DFT-PBEsol gives CaCoNiSi2 in I-4m2 a volume of 15 Å³/atom.
r²SCAN+rVV10 gives Pt5SiSn in P4/mmm a volume of 16 Å³/atom.